## Re at the Σ5 (310)[001] symmetric tilt grain boundary in bcc Mo, one solute atom per 0.78 nm²
r2SCAN results
remark: not checked against measurements
segregation energy to the free surface, referenced to a substitutional solute in bulk Mo, without solute migration to another surface site after cleavage (negative favours segregation): 0.05 eV

## Ta at the coincidence boundary between Mo (110) and TiN (001), Γ = 1/0.84 atoms/nm², 12:10 interface supercell, twisted by 26.2°, TiN lattice strained -1.9% and -4.1%
r2SCAN results
remark: not checked against measurements; an idealized interface, with no sites tried inside the TiN; the fracture surfaces are metastable
ΔE_seg^s, bulk Mo substitutional site → TiN fracture surface (negative if segregation is favored): 5.05 eV